Computed values

| formula | space group | method | difference between the lowest direct and fundamental band gaps (E_dir − Eg) in DD-r2SCANH [eV] |
|---|---|---|---|
| BeZn3Te4 | I-42m, No. 121 | DD-r2SCANH with spin-orbit coupling | 0.02 |